Calculated properties

Formula & Space group & Theory & Formation energy [eV per atom] \\
\hline
Mg25SnSe27 & Imm2, no. 44 & r2SCAN+rVV10 & -1.4 \\